{"compound": "LuReNiAl", "space_group": "F-43m", "method": "DFT-PBE", "ΔEf [eV/atom]": -0.02}